Formula; Symmetry; Functional; μ_Co [Bohr magnetons]
Y4CoAu3 intermetallic; P4/mmm, tetragonal; DFT (r2SCAN); 1.62